Calculated properties

r²SCAN with semicore states predicts that an In atom (bonded to 5 O at 2.09 to 2.22 Å) in a-InGaZnO (In:Ga:Zn = 2:2:1) (sample 1, generated by quenching, no defect introduced) (remark: such values missed their lab check, which had only other elements; a learned potential made the glass) has a quadrupole coupling C_Q of ¹¹⁵In of -182 MHz.
transition-state theory on rev-vdW-DF2//r²SCAN+rVV10 predicts that the reaction GeCl2(g) + Cl* → GeCl3* (insertion in a surface bond) at a surface Si atom on chlorine-covered Si(001) with a (2×1) reconstruction (slab area 2.36 nm² per cell) (remark: not checked against measurements) has a log10 of the rate constant of crossing the barrier in s⁻¹ (from the adsorbed state, 800 °C) of 7.6.
HSE06 on r²SCAN geometries gives an In atom (bonded to 6 O; to 5 O without the defect; 2.94 Å from the defect) at an O vacancy holding two H (charge +2; as one H on metal and a hydroxyl; the missing O was bonded to 3 In and 1 Zn; nearest metals In at 1.9 Å, In at 2.3 Å, Zn at 2.6 Å, In at 2.8 Å and In at 3.4 Å) in a-InGaZnO (In:Ga:Zn = 10:1:1) (remark: such values missed their lab check, which had only other elements; a learned potential made the glass) a quadrupole coupling C_Q of ¹¹⁵In of -232 MHz.
r²SCAN+rVV10//rev-vdW-DF2 predicts that the dissociation of adsorbed SiHOH into adsorbed OH and SiH on the Si-terminated Mo5Si3(110) surface (remark: the same calculation in rev-vdW-DF2 missed its lab check) has an activation barrier from the adsorbed reactant of 0.90 eV.
transition-state theory on optB88-vdW//r²SCAN+rVV10 gives imidazole adsorbed on a-Si3N4 surface bearing 4.3 NH2 groups and 4.3 NH groups per nm² (10 Pa gas pressure, 1.16 nm² cell) (remark: not checked against measurements; one patch of a glass that a learned potential made; the slab has a lower form) a log10 of the equilibrium fractional coverage by the intact molecule, ignoring reactions (250 °C) of -4.2.
LAK predicts that tetragonal Pt2Si (platinum silicide) (I4/mmm) (r2SCAN-relaxed structure) has a ballistic conductance per area (across the (001) plane) of 0.976 ×10¹⁵ S/m², a ballistic conductance per area (across the (100) plane) of 0.498 ×10¹⁵ S/m², a ballistic conductance per area (across the (110) plane) of 0.541 ×10¹⁵ S/m², a ballistic conductance per area (across the (101) plane) of 0.694 ×10¹⁵ S/m² and a ballistic conductance per area (across the (111) plane) of 0.625 ×10¹⁵ S/m².
HSE06 gives antisite Ga on the N sublattice in GaN (gallium nitride) (total spin moment of 0 μB in the +4 charge state and 1 μB in the +3 charge state) (remark: one charge is never the lowest (negative U); such energies were too low in their lab check) a vertical emission energy if radiative (electron capture at charge +4) of 1.44 eV, a vertical photoionization energy (electron release from charge +3) of 2.88 eV, a vertical emission energy if radiative (hole capture at charge +3) of 0.33 eV and a vertical photoionization energy (hole release from charge +4) of 1.77 eV.
rev-vdW-DF2 gives cyclo[C(CC)CCH(O)CCHCH] adsorbed on Mo(111) a shortest bond from adsorbate C to surface Mo of 2.18 Å, a shortest bond from adsorbate O to surface Mo of 2.16 Å, a longest C-C bond length within the adsorbate of 1.54 Å and a C-O bond length within the adsorbate of 1.46 Å.
transition-state theory on rev-vdW-DF2//r²SCAN+rVV10 gives MoO2Cl2 adsorbed on a full inhibitor layer of diethyl sulfide (bound by Et2S → C2H5S* + C2H5*; 2.2 per nm²) on bare TiN(100) (1.78 nm² cell, gas at 10 Pa) (remark: not checked against measurements; with estimated vibrations) a log10 of the equilibrium fractional coverage by the intact molecule, ignoring reactions (400 °C) of 0.0.
HISS gives near-interface oxygen vacancy in a-SiO2/a-InGaZnO4 (interface 1, depth 3.3 Å into a-InGaZnO4, CN(Ga) = 1, CN(In) = 1, CN(Zn) = 2) (remark: one site in one model; includes a wider rearrangement of the stack; not converged with the cell's size; a lower structure may be missing; the same calculation in HSE06 missed its lab check) an effective correlation energy U (charge +1) of -0.62 eV.
r²SCAN+rVV10 predicts that wurtzite ZnO alloyed with Na and Al at 4.17% and 4.17% of the cation sites, respectively (σ = 0, monodomain, single SQS configuration, Zn44Na2Al2O48) (remark: this method missed its lab check) has a piezoelectric constant d33 of 12.7 pm/V, a piezoelectric constant d31 of -6.3 pm/V, a piezoelectric constant d15 of -13.9 pm/V and a piezoelectric constant d33,f of a clamped film (along c) of 6.10 pm/V.
DD-PBE0 on HSE06 geometries predicts that the complex formed by F at the O position and an interstitial H atom in sinoite (Si2N2O) (charge -1, spin 1/2, about Cs symmetry, nucleus: H with 2 Si at 1.76 to 1.77 Å, part of the defect, 1.76 Å from the atom with the most spin) (remark: this charge is never the stable one) has an isotropic ¹H hyperfine coupling a of 266 MHz, an axial ¹H hyperfine coupling b (A∥ = a + 2b) of 3.12 MHz and a net spin on the atom (in its Voronoi cell) of 0.194 electrons.
r²SCAN+rVV10 predicts that a free-standing (001) film of 2 cation layers cut from monoclinic (P21/c) ZrO2 (bare) (remark: not checked against measurements; it may have no barrier to the lower form; only metastable; the k-mesh can miss a band edge) has an electron affinity (from the bulk band edge, mean of both faces) of 3.08 eV.
LC-ωPBE gives a Si₂Ge≡Ge• centre near the SiO2/relaxed Si0.5Ge0.5(001) interface (0.9 Å into the Si0.5Ge0.5 from interface 1, total charge 0, reaction: Ge• + H2O → Ge-OH + H) (remark: one path at one site in one model; the released atom ends up bonded, not free; the products have a lower arrangement; not checked against measurements) an energy of the final state relative to the neutral dangling bond alone and H2O in the gas of 0.71 eV.
r2SCAN gives an O atom (bonded to 1 In and 2 Zn; to 1 In and 3 Zn without the defect; 2.35 Å from the defect) at interstitial H (charge -1; as a hydroxyl; nearest metals In at 2.6 Å, In at 2.7 Å, In at 2.7 Å, Zn at 2.9 Å and Zn at 3.1 Å) in amorphous indium zinc oxide with an atomic In:Zn ratio of 1:1 (remark: not checked against measurements; a learned potential made the glass; metals trap two of the electrons, and in HSE06 such forms are almost never as stable as charge +1; includes a lasting rearrangement of the glass; without the cell's charged background, about 0.2 eV higher per unit of positive charge; with the core hole its sign may differ) an initial-state O 1s binding-energy shift (relative to its element's mean in the defect-free film) of -0.18 eV and an initial-state O 1s binding-energy shift (relative to the same atom without the defect) of -0.26 eV.
DD-RSH-CAM predicts that Zr on Al's site in YAl3N4 (Cm) (an ordered alloy, on the 2a site with 4 N neighbours at a mean 1.95 Å) (remark: this method missed its lab check on levels) has an emission width at 300 K (hole capture at charge 0) of 0.62 eV.
PBEsol ΔSCF on r²SCAN+rVV10 geometries gives an O atom (bonded to H and C, and to Hf of the surface; donating an H bond to O) of intact adsorbed MeOH on hydroxylated (-111) face of monoclinic-phase HfO2 bearing 2.3 terminal and 2.3 bridging OH groups per square nanometer (0.76 nm⁻² coverage) (remark: not checked against measurements) a core-level O 1s binding-energy shift (relative to O bonded to H and C in gaseous MeOH) of -1.18 eV.
r²SCAN + a Boltzmann size-effect model predicts that alpha-WC (monocrystalline with (10-11) top facet, current flow along [-12-10], zero surface specularity) (remark: not checked against measurements; its bulk resistivity comes from a calculation that missed its lab check) has a thin-film resistivity at 295 K (5 nm thick) of 34.8 μΩ cm, a thin-film resistivity at 295 K (10 nm thick) of 24.6 μΩ cm and a thin-film resistivity at 295 K (20 nm thick) of 18.8 μΩ cm.
r2SCAN gives the 96 O atoms in a-InGaZnO (In:Ga:Zn = 5:1:3) (sample 2, generated by quenching, no defect introduced) (remark: such values missed their lab check; a learned potential made the glass) a mean size of the quadrupole coupling C_Q of ¹⁷O (over all) of 3.11 MHz, a mean size of the quadrupole coupling C_Q of ¹⁷O (over the 31 bonded to 3 metals) of 4.56 MHz, a mean size of the quadrupole coupling C_Q of ¹⁷O (over the 61 bonded to 4 metals) of 2.46 MHz and a mean size of the quadrupole coupling C_Q of ¹⁷O (over the 4 bonded to 5 metals) of 1.76 MHz.
PBEsol ΔSCF on HSE06 geometries gives a Hf atom (bonded to 6 O at 1.99 to 2.25 Å; 2.4 Å from the defect's centre; 0.5 Å into the amorphous HfO2 from the interface) at an O vacancy (charge 0; 1.6 Å into the amorphous In3GaZn2O8 from the interface) in a stack of a-HfO2/a-In3GaZn2O8 stack (remark: atoms' shifts narrowly missed their lab check; one small model of the interface; the frozen core made Hf's shifts 21% too large in test molecules) a core-level Hf 4f binding-energy shift (relative to the mean line inside the amorphous HfO2 without the defect) of 0.10 eV, an initial-state part of the Hf 4f shift (relative to the mean line inside the amorphous HfO2 without the defect) of 0.40 eV and a final-state (screening) part of the Hf 4f shift (relative to the mean line inside the amorphous HfO2 without the defect) of -0.30 eV.
r²SCAN+rVV10 predicts that the (0001) surface of AlN, three quarters of its topmost aluminum atoms capped by NH2 and the remainder by NH3, after exchanging 9.0 NH2 per square nanometer for chlorine (1.00 nm^2 surface supercell) (remark: the polar slab has an unscreened field) has a shift of the vacuum level from the unmodified surface (against the potential deep in the slab) of 2.19 eV.
rev-vdW-DF2 predicts that the reaction CF2C(O)CHC(CF2)O* → CF2C(O)CHC(CF)O* + F* on Cu(111) (remark: not checked against measurements) has a reaction energy (each species adsorbed separately) of 0.34 eV.
PBEsol on r²SCAN geometries gives an N vacancy (in the electrode's outer plane; nearest its centre are O at 0.1 Å, Ti at 2.2 Å and Ti at 2.2 Å) in a stack of amorphous HfO2 layer between (001)-oriented TiN electrodes with an additional 5.2 oxygen atoms per square nanometre (remark: atoms' shifts narrowly missed their lab check; one small model of the interface; the stack has a lower, rebuilt form; atoms move off their sites) an initial-state O 1s binding-energy shift caused by the defect (one atom 2.5 Å from the defect's centre) of 0.15 eV, an initial-state O 1s binding-energy shift caused by the defect (one atom 2.6 Å from the defect's centre) of 0.28 eV, an initial-state N 1s binding-energy shift caused by the defect (one atom 2.9 Å from the defect's centre, the 3rd highest in value of 3 sorts there) of 0.08 eV, an initial-state N 1s binding-energy shift caused by the defect (mean over 2 atoms 2.9 Å from the defect's centre, the 2nd highest in value of 3 sorts there) of 0.20 eV, an initial-state N 1s binding-energy shift caused by the defect (one atom 2.9 Å from the defect's centre, the highest in value of 3 sorts there) of 0.41 eV and an initial-state N 1s binding-energy shift caused by the defect (mean over 2 atoms 3.0 Å from the defect's centre, the lower in value of 2 sorts there) of 0.12 eV.
HSE06 ΔSCF on r²SCAN+rVV10 geometries gives an N atom (in C6H19N3Sb; bonded to 2 C and Sb; accepting an H bond from O) of reacted Sb(NMe2)3 (turned into C6H19N3Sb (with H from the slab, on O)) on α-cristobalite SiO2(101) with 4.9 Q³ silanols/nm² (0.61 nm⁻² coverage) (remark: its lab check passed, but had no case like this; other products may be lower; less sure, as electrons probably drifted into a level that the hole pulls down) a core-level N 1s binding energy (from the vacuum level of the adsorbate-free surface, calibrated to one measured line) of 404.13 eV.